Computed values

Compound & Case & Theory & Remark & Result \\
\hline
Ru(0001), with a quarter layer of O in hcp hollows (2×2) & C atom (bonded to 3 H and C; one of 3 alike) of intact adsorbed (2,4-dimethylpentadienyl)(ethylcyclopentadienyl)ruthenium, coverage 0.99 per nm² & r2SCAN ΔSCF on r2SCAN+rVV10 geometries & its lab check passed, but had no case like this; the hole is probably overscreened in this small cell & C 1s binding energy (referenced to the Fermi level, calibrated to one measured line) 284.89 eV \\
pristine (001) facet of C54-type TiSi$_2$ & C atom (bonded to H and 2 C; one of 2 alike) of intact adsorbed HfCp(NMe2)3, coverage = 0.64/nm2 & r2SCAN ΔSCF on r2SCAN+rVV10 geometries & its lab check passed, but had no case like this; the thin slab distorts; the surface is metastable, as it has a lower form; partly dissociated, with a bond stretched by over 18% & C 1s binding energy (referenced to the Fermi level, calibrated to one measured line) 284.31 eV \\
bare CoSi$_2$(111) slab whose topmost trilayer is Si–Co–Si & C atom (bonded to 3 H and Si; one of 2 alike) of intact adsorbed SiMe2(NMe2)2, coverage = 0.91/nm2 & PBEsol ΔSCF on r2SCAN+rVV10 geometries & its lab check passed, but had no case like this; the hole is probably overscreened in this small cell & C 1s binding energy (referenced to the Fermi level, calibrated to one measured line) 284.95 eV \\
pristine Cu(111) & C atom (bonded to 3 H and N; one of 6 alike) of intact adsorbed SiH(NMe2)3, coverage = 1.14/nm2 & PBEsol ΔSCF on r2SCAN+rVV10 geometries & its lab check passed, but had no case like this & C 1s binding energy (referenced to the Fermi level, calibrated to one measured line) 285.49 eV \\
Si(100)-(2×1), with one Cl on each dimer atom & C atom (bonded to 2 H, N and C) of intact adsorbed BuNH2, coverage 0.85 per nm² & r2SCAN ΔSCF on r2SCAN+rVV10 geometries & - & binding energy E$_b$ of the carbon 1s level with respect to the vacuum level of the surface without adsorbates (calibrated to one measured line) 291.61 eV \\
(101)-oriented α-cristobalite SiO$_2$ with a single-silanol surface concentration of 4.9 × 10¹⁴ cm⁻² & C atom (in C2H8NSi; bonded to 2 H, N and C) of the adsorbed product of the step O-SiH2(NEt2)* → O-SiH2(NHEt)* + CH2=CH2 (earlier: SiH2(NEt2)2 binds at O-H and loses NEt2 as HNEt2), coverage = 0.61/nm2 & r2SCAN ΔSCF on r2SCAN+rVV10 geometries & its lab check passed, but had no case like this; the product may have lower forms & binding energy E$_b$ of the carbon 1s level with respect to the vacuum level of the surface without adsorbates (calibrated to one measured line) 291.70 eV \\
p(2×2)-O/Ir(111) (0.25 ML, fcc hollow) & C atom (bonded to 3 H and Si; C-Si 1.86 Å; one of 3 alike) of intact adsorbed SiMe4, coverage = 0.98/nm2 & r2SCAN ΔSCF on r2SCAN+rVV10 geometries & its lab check passed, but had no case like this; the hole is probably overscreened in this small cell & C 1s binding energy (referenced to the Fermi level, calibrated to one measured line) 283.50 eV \\
bare NiAl(110) & C atom (bonded to O and Ni; one of 2 alike) of intact adsorbed Ni(CO)4, coverage 1.08 per nm² & r2SCAN ΔSCF on r2SCAN+rVV10 geometries & its lab check passed, but had no case like this; partly dissociated, with a bond stretched by over 18%; at best metastable, as a reacted form is lower & C 1s binding energy (referenced to the Fermi level, calibrated to one measured line) 286.48 eV \\
gaseous acetaldehyde (MeCHO) & C atom (bonded to H, O and C), isolated molecule & RPBE ΔSCF on r2SCAN+rVV10 geometries & - & C 1s core ionization energy (vacuum-level reference, calibrated using one measured peak) 293.87 eV; XPS chemical shift of C 1s vs. C bonded to 4 H in CH$_4$(g) 3.03 eV \\
hydroxylated α-Al2O3(0001), with 15.3 bridging OH per nm² & C atom (in C4H12N2Zr; bonded to 3 H and N; one of 4 alike) of the adsorbed product of the step O-H* + O-Zr(NMe2)3* → (O)2Zr(NMe2)2* + HNMe2 (earlier: Zr(NMe2)4 binds at O-H and loses NMe2 as HNMe2), coverage 0.73 per nm² & PBEsol ΔSCF on r2SCAN+rVV10 geometries & its lab check passed, but had no case like this; the product may have lower forms & binding energy E$_b$ of the carbon 1s level with respect to the vacuum level of the surface without adsorbates (calibrated to one measured line) 289.74 eV \\
bare Mo(110) & C atom (bonded to 3 H and C, and to Mo of the surface) of intact adsorbed acetylacetone (enol), coverage 0.89 per nm² & r2SCAN ΔSCF on r2SCAN+rVV10 geometries & its lab check passed, but had no case like this & C 1s binding energy (referenced to the Fermi level, calibrated to one measured line) 285.14 eV \\
adsorbate-free cubic-phase TaN(100) with structural distortion & C atom (bonded to H, 2 C and Hf; one of 5 alike) of intact adsorbed HfCp(NMe2)3, coverage = 0.65/nm2 & PBEsol ΔSCF on r2SCAN+rVV10 geometries & its lab check passed, but had no case like this; the thin slab distorts; the surface is metastable, as it has a lower form; the slab is probably too thin, so it may be 0.4 eV off; a bond of the surface opens; the hole is probably overscreened in this small cell; a charge-transfer final state, so the main line may lie higher & C 1s binding energy (referenced to the Fermi level, calibrated to one measured line) 285.18 eV \\
pristine Co(0001) & C atom (bonded to O and Mo, and to 2 Co of the surface) of intact adsorbed Mo(CO)6, coverage = 1.19/nm2 & r2SCAN ΔSCF on r2SCAN+rVV10 geometries & its lab check passed, but had no case like this; at best metastable, as a reacted form is lower & C 1s binding energy (referenced to the Fermi level, calibrated to one measured line) 285.64 eV \\
gaseous tetraethoxozirconium (Zr(OEt)4) & C atom (bonded to 2 H, O and C; one of 4 alike), free molecule & PBEsol ΔSCF on r2SCAN+rVV10 geometries & its lab check passed, but lacked some of these elements & C 1s core ionization energy (vacuum-level reference, calibrated using one measured peak) 291.77 eV; XPS chemical shift of C 1s vs. C bonded to 4 H in CH$_4$(g) 0.93 eV \\
(0001) face of beta-Si$_3$N$_4$ bearing 6.0 NH$_2$ and 6.0 NH species per square nanometre & C atom (in C10H24N3W; bonded to 3 H and C; one of 6 alike) of the adsorbed product of the step N-H* + W(NtBu)2(NMe2)2 → N-W(NtBu)2(NMe2)* + HNMe2, coverage = 0.67/nm2 & r2SCAN ΔSCF on r2SCAN+rVV10 geometries & its lab check passed, but had no case like this; the product may have lower forms & binding energy E$_b$ of the carbon 1s level with respect to the vacuum level of the surface without adsorbates (calibrated to one measured line) 289.03 eV \\
clean (010)-oriented NiSi surface (Pnma convention, b shorter than a and c) & C atom (bonded to 2 H, N and C) of intact adsorbed HNEtMe, coverage = 0.89/nm2 & RPBE ΔSCF on r2SCAN+rVV10 geometries & its lab check passed, but had no case like this; the thin slab distorts; the surface is metastable, as it has a lower form & C 1s binding energy (referenced to the Fermi level, calibrated to one measured line) 286.34 eV \\
monoclinic HfO$_2$(-111) hydroxylated to 2.3 bridged and 2.3 terminal OH groups/nm² & C atom (in C6H16HfN2; bonded to 2 H, N and C; C-N 1.45 Å, C-C 1.52 Å) of the adsorbed product of the step O-H* + O-Hf(NEtMe)3* → (O)2Hf(NEtMe)2* + HNEtMe (earlier: Hf(NEtMe)4 binds at O-H and loses NEtMe as HNEtMe), coverage = 0.76/nm2 & PBEsol ΔSCF on r2SCAN+rVV10 geometries & its lab check passed, but had no case like this; the product may have lower forms & binding energy E$_b$ of the carbon 1s level with respect to the vacuum level of the surface without adsorbates (calibrated to one measured line) 290.71 eV \\
pristine MgO(100) & C atom (in C2H3O2; bonded to 2 O and C) of reacted acetic acid (split into C2H3O2 (on Mg) and H (on O)), coverage = 0.71/nm2 & r2SCAN ΔSCF on r2SCAN+rVV10 geometries & other products may be lower; less sure, as electrons probably drifted into a level that the hole pulls down & binding energy E$_b$ of the carbon 1s level with respect to the vacuum level of the surface without adsorbates (calibrated to one measured line) 292.84 eV \\
pristine RuAl(110) & C atom (bonded to 3 C and Ru; one of 2 alike) of intact adsorbed tricarbonyl(2,3-dimethylbutadiene)ruthenium, coverage = 1.00/nm2 & PBEsol ΔSCF on r2SCAN+rVV10 geometries & its lab check passed, but had no case like this; at best metastable, as a reacted form is lower; a charge-transfer final state, so the main line may lie higher & C 1s binding energy (referenced to the Fermi level, calibrated to one measured line) 284.77 eV \\
TiN(111) with a complete O monolayer at the would-be N positions and 1/3 ML of H bound to O & C atom (in C4HF5, which has no bond to the surface; bonded to 2 F and C; one of 2 alike) of reacted hexafluorobutadiene (split into C4HF5 (with H from the slab, with no bond to the surface) and HF (with H from the slab, with no bond to the surface)), coverage = 1.08/nm2 & r2SCAN ΔSCF on r2SCAN+rVV10 geometries & its lab check passed, but had no case like this; an idealized termination; other products may be lower; a charge-transfer final state, so the main line may lie higher & C 1s binding energy (referenced to the Fermi level, calibrated to one measured line) 288.62 eV \\
clean (101) face of TiO$_2$ in the anatase structure & C atom (in C5HF6O2; bonded to 3 F and C; one of 2 alike) of reacted hexafluoroacetylacetone (enol) (split into C5HF6O2 (on Ti) and H (on O)), coverage = 0.86/nm2 & r2SCAN ΔSCF on r2SCAN+rVV10 geometries & its lab check passed, but had no case like this; other products may be lower & binding energy E$_b$ of the carbon 1s level with respect to the vacuum level of the surface without adsorbates (calibrated to one measured line) 297.63 eV \\
gaseous acetylacetone (enol) (Hacac) & C atom (bonded to O and 2 C; C-O 1.25 Å, C-C 1.43 to 1.50 Å), free molecule & RPBE ΔSCF on r2SCAN+rVV10 geometries & - & C 1s core ionization energy (vacuum-level reference, calibrated using one measured peak) 292.62 eV; XPS chemical shift of C 1s vs. C bonded to 4 H in CH$_4$(g) 1.78 eV \\
bare Rh(111) & C atom (in C6H14NSi; bonded to H, N and 2 C; one of 2 alike) of reacted SiH3(NiPr2) (split into C6H14NSi (on Rh) and 3 × H (on Rh)), coverage 1.01 per nm² & r2SCAN ΔSCF on r2SCAN+rVV10 geometries & its lab check passed, but had no case like this; other products may be lower; the hole is probably overscreened in this small cell; a charge-transfer final state, so the main line may lie higher & C 1s binding energy (referenced to the Fermi level, calibrated to one measured line) 285.85 eV \\
gaseous 1,4-di-tert-butyl-1,4-diazabutadiene (tBu-dad) & C atom (bonded to H, N and C; one of 2 alike), free molecule & HSE06 ΔSCF on r2SCAN+rVV10 geometries & - & C 1s core ionization energy (vacuum-level reference, calibrated using one measured peak) 291.25 eV; XPS chemical shift of C 1s vs. C bonded to 4 H in CH$_4$(g) 0.41 eV \\